formula  symmetry  case  theory  remark  effective diffusion activation energy, Sc vacancy mechanism, c direction, 300 °C, including vacancy formation and migration [eV]  effective diffusion activation energy, Si vacancy mechanism, c direction, 300 °C, including vacancy formation and migration [eV]  Q_eff ∥ c (300 °C, Sc antisite-vacancy pair, formation + migration) [eV]  effective diffusion activation energy parallel to c at 300 °C, divacancy mechanism, including formation and migration terms [eV]  Ea,eff for Sc_i-mediated diffusion along [001] at 300 °C (formation + migration) [eV]  Ea,eff for Si_i-mediated diffusion along [001] at 300 °C (formation + migration) [eV]
ScSi  Cmcm  0.2 at.% excess Si  PBEsol + dilute-defect thermodynamics  the same calculation in r2SCAN missed its lab check on diffusion in compounds  3.20  4.17  10.96  5.01  7.61  3.17